First-principles data

| Compound | Space group | Method | Calculated direct band gap [eV] |
|---|---|---|---|
| orthorhombic Cs2KAgO2 (cesium potassium silver oxide) | No. 58 | HSE06 hybrid DFT | 3.34 |